{"compound": "Mo", "space_group": "Im-3m", "method": "DFT (PBEsol)", "elastic constant C44 [GPa]": 108.8, "measured": "C44 109.2 GPa (single crystal, 273 K)"}
{"compound": "PdPt2Fe9", "space_group": "P4/mmm", "method": "EAM (force field)", "elastic constant C44 [GPa]": 85.46}